First-principles data

Ag7Cu2 (R-3, #148), (10-11) surface plane, 8.3 Å thick film by vdW-DF2 -> vacuum work function 4.27 eV